DFT results

r²SCAN+rVV10 run on adsorbate-free (1-102) surface of alpha-phase Al2O3, etch step *OH + *OH → *O + H2O(g) (H2O forming from OH and a neighbouring OH; once the site has reacted with 2 HBr), 1.22 nm² cell (remark: not checked against measurements; other bonds change too; the initial surface may have a lower form) finished: reaction energy (to the separated products, at the best site found) = 2.92 eV
r²SCAN ΔSCF run on 2H-tungsten diselenide, Re-H pair (Re_W–H_i), 2H polytype, at the measured lattice, charge 0, atom: Se with 2 W at 2.52 to 2.58 Å and 1 Re at 2.58 Å, 2.5 Å from the defect (remark: such values missed their lab check, which had only other elements) finished: change in selenium 3d binding energy from its perfect-crystal value = -0.11 eV, initial-state term of ΔEB(Se 3d) (defective minus perfect crystal) = -0.02 eV, core-hole screening component of the selenium 3d XPS chemical shift vs. the defect-free crystal = -0.09 eV
harmonic transition-state theory on optB88-vdW//rev-vdW-DF2 run on reaction AlH(CH3)2* → AlH(CH3)* + CH3* on Al-terminated γ-TiAl(110) precovered with 8.8 Cl per nm², 1.37 nm² cell (remark: the same calculation in rev-vdW-DF2 missed its lab check on clean surfaces' barriers; the surface itself rearranges; the layer rearranges into a lower form than its reference; it may split as it lands; the layer has a lower arrangement that the search missed; counts from the reactant's rearranged layer; the top may be too high, as its layer is in a higher form than the reactant's; the search may have missed a lower arrangement of the layer; may include a further rebuilding of the surface; the layer is metastable) finished: log10 of the rate constant of the forward reaction in s⁻¹ at 200 °C = 2.9, log10 of the rate constant of the forward reaction in s⁻¹ at 300 °C = 4.4, log10 of the rate constant of the forward reaction in s⁻¹ at 400 °C = 5.4
r²SCAN+rVV10 run on OH adsorbed on bare ZrN(100), coverage 0.73 per nm², intact (remark: the program warned about an electronic state) finished: Bader charge on the adsorbate (net, positive for electron loss) = -0.71 e, ΔΦ = 0.10 eV, adsorbate spin magnetic moment from Hirshfeld partitioning (absolute value) = 0.00 Bohr magnetons
LAK on r²SCAN geometries run on amorphous In-Ga-Zn oxide (In:Ga:Zn = 1:3:6), Zn atom (neighbours O at 1.96, 2.01, 2.16 and 2.20 Å; H at 1.73 Å; nearest metal Ga at 3.09 Å; 1.73 Å from the defect) at an O vacancy with one H 2.3 Å away (charge 0; as H on metal; the missing O was bonded to 1 Ga and 2 Zn; the metals nearest to the vacant site are Ga at 1.7 Å, Zn at 1.8 Å, Zn at 2.2 Å, Zn at 2.6 Å and Ga at 3.2 Å) (remark: a learned potential made the glass; this form is never the stable one in HSE06) finished: spin-up minus spin-down s-electron count in the atomic PAW sphere = 0.009 electrons, on-site p spin magnetisation within the PAW radius = 0.018 electrons, nd↑ − nd↓ in the atom's PAW sphere = 0.011 electrons
harmonic transition-state theory on RPBE//rev-vdW-DF2 run on the reaction MoCp2Cl2* → MoCp2Cl* + Cl* on Mo(110) precovered with 11.4 O per nm², 1.75 nm² cell (remark: the layer has a lower arrangement that the search missed; the barrier may be far too high, as the path may not begin at the reactant's lowest pose; the layer rearranges into a higher form than its reference, and a lower one may exist; any barrier to entering the layer is left out; no saddle was found on the path; may be too fast, as any rise to the separated fragments isn't counted) finished: log10 of the probability of reaction per impinging gas molecule at 300 °C, provided the layer does not block it = -1.6
TASK on r²SCAN geometries run on tin-doped GaAs (F-43m) with a dopant concentration of 6.9×10²⁰ atoms/cm³ (3.12% of the arsenic replaced), periodic array of neutral dopants, at the undoped r2SCAN lattice, no spin-orbit coupling (remark: not checked against measurements) finished: Fermi level position below the VBM in a rigid-band model of the undoped host with the same number of holes = 0.236 eV, electronic density of states at EF from the undoped band structure, held rigid with the same number of valence band holes = 4.6e+21 per eV per cm³
r²SCAN-D4/SMD//B3LYP-D4 run on aqueous HO2⁻ etching of the Ti-N bond in Ti(OH)3-NH2, the O-O bond of the etchant unbroken (cluster model of oxidised TiN_x surfaces), 3 further explicit waters, etchant at 1 mol/L, an alternative to the lowest path found, a path on which the metal first binds the new group (remark: this method missed its lab check; the metal has fewer neighbors than in many solids, so may react far more easily than its film; the metal may hold too few waters; ωB97M-V's barriers on metals are below measured ones) finished: ΔG‡ at 25 °C (maximum rise in G from the reactants or any prior minimum) = 20.5 kJ mol⁻¹
PBEsol (partly with r²SCAN force constants) + T-matrix and Boltzmann transport run on rutile SnO2 (P42/mnm), Cr on Sn's site, neutral, 2 unpaired electrons, 1e20 defects/cm³ (remark: the same calculation in r2SCAN missed its lab check; leaves out scattering by the defect's spin or reorientation; sensitive to a small gap between the defect's levels) finished: average phonon-defect scattering rate at 1.5 THz due to the mass difference only = 0.28 ns⁻¹, average phonon-defect scattering rate at 2 THz due to the mass difference only = 0.99 ns⁻¹, average phonon-defect scattering rate at 3 THz due to the mass difference only = 7.4 ns⁻¹, average phonon-defect scattering rate at 4 THz due to the mass difference only = 29 ns⁻¹, average phonon-defect scattering rate at 6 THz due to the mass difference only = 33 ns⁻¹, average phonon-defect scattering rate at 8 THz due to the mass difference only = 59 ns⁻¹
rev-vdW-DF2 run on subsurface interstitial O under the Ti(0001) surface, 1.9 O atoms/nm², most stable site 2.15 to 4.3 Å deep (remark: magnetic, but relaxed without spin) finished: O height above the topmost atoms of the clean surface = -3.34 angstrom, shortest O–Ti distance = 2.08 angstrom, net charge on oxygen (Bader partitioning) = -1.44 e
HSE06 run on Si (silicon), Se-O pair (Se_Si–O_i), charge +1, spin 1/2, about Cs symmetry, nucleus: Si with 3 Si at 2.33 to 2.35 Å and 1 Se at 2.59 Å, with the most spin, mean of 2 alike (remark: probably depends on the cell's size) finished: spin density integrated over the atom's Voronoi cell = 0.160 electrons, site-projected net spin of s character (PAW sphere) = 0.007 electrons, spin-up minus spin-down p occupation in the atom's PAW sphere = 0.056 electrons
HSE06 run on C vacancy near the interface of nitrided SiO2 on the polar faces of 4H-SiC, 5.8 Å into the 4H-SiC from interface 2, the C face, (000-1), of 4H-SiC against nitrided SiO2, at a site bonded to 4 Si (remark: one site in one model) finished: net magnetic moment (spin only) in charge state +2 = 0.00 Bohr magnetons, d(Si–Si), shortest across the vacancy in the +2 charge state = 3.20 angstrom
HSE06 run on HfZrO4 (HZO) (Pc), Al-H pair (Al_Zr–H_i), net spin 1 μB at charge -1 and 0 μB at charge -2, in a metastable form at charge -1 (remark: one charge is never the lowest (negative U); such values missed their lab check) finished: Franck–Condon energy EFC in final charge state -1, from the ground-state geometry of initial charge state -2 = 1.85 eV, Huang-Rhys parameter for charge state -1, from the relaxed geometry of charge state -2 = 71, 1D effective phonon energy ħΩ, charge -1, -1/-2 CCD = 23 meV, Franck–Condon energy EFC in final charge state -2, from the ground-state geometry of initial charge state -1 = 2.44 eV, Huang-Rhys parameter for charge state -2, from the relaxed geometry of charge state -1 = 75, 1D effective phonon energy ħΩ, charge -2, -1/-2 CCD = 30 meV
ωB97M-V/SMD//B3LYP-D4 run on the aqueous cleavage of the Al-P bond of AlCl2(H2O)-PH2 (a cluster model of AlP) by H3PO4, 3 further explicit waters, etchant at 1 mol/L, a path on which the metal first binds the new group (remark: this method missed its lab check; includes the metal's uptake of water; the metal may hold too few waters) finished: G(reactant complex) − G(separated reactants) at 25 °C = 1.4 kJ mol⁻¹, ΔG‡ of the first step (H transfer) measured from the separated reactants at 25 °C = 6.4 kJ mol⁻¹, Gibbs energy of I1 relative to the free reactants, with the bond whole and no new non-water group on the metal, at 25 °C = -76.9 kJ mol⁻¹, ΔG(IM2) relative to isolated reactants (bond unbroken, new metal-bound group other than H₂O, T = 25 °C) = -52.3 kJ mol⁻¹, free energy of the third activated complex (H transfer) relative to the sum of the individual reactant free energies at 25 °C = -47.7 kJ mol⁻¹, ΔG(separated reactants → Int3, 25 °C) with the bond unbroken and a new metal-bound group other than H₂O = -99.7 kJ mol⁻¹
r2SCAN run on GaAs (F-43m), ordered alloy with Cd on 1 of 8 Ga sites, neutral Ga7CdAs8 cell of symmetry F-43m, in shear on (111) along [11-2], other stresses relaxed finished: d(Ga–As) of the most stretched bond at shear strain γ = 0% = 2.484 angstrom, d(Ga–As) of the most stretched bond at shear strain γ = 1.4% = 2.485 angstrom, d(Ga–As) of the most stretched bond at shear strain γ = 3.5% = 2.488 angstrom, d(Ga–As) of the most stretched bond at shear strain γ = 7% = 2.493 angstrom, d(Ga–As) of the most stretched bond at shear strain γ = 10.5% = 2.500 angstrom, d(Ga–As) of the most stretched bond at shear strain γ = 14% = 2.508 angstrom
HSE06 run on Zn_Hf point defect close to the interface of amorphous HfO2 on amorphous InGaZnO4, 1.3 Å into the amorphous HfO2 from interface 2, at a site bonded to 6 O (remark: one site in one model; a metastable level; includes a wider rearrangement of the stack; involves a charge at which the stack's own anions bond to each other; this method missed its lab check) finished: thermodynamic transition level ε(+2/+1) relative to the valence band maximum of amorphous InGaZnO4 = 1.78 eV, EC − Et (+2/+1, a-InGaZnO4) = 0.85 eV, thermodynamic transition level ε(+2/+1) relative to the valence band maximum of amorphous HfO2 = 1.28 eV, EC − Et (+2/+1, a-HfO2) = 4.27 eV, thermodynamic transition level ε(+1/0) relative to the valence band maximum of amorphous InGaZnO4 = 1.52 eV, EC − Et (+1/0, a-InGaZnO4) = 1.10 eV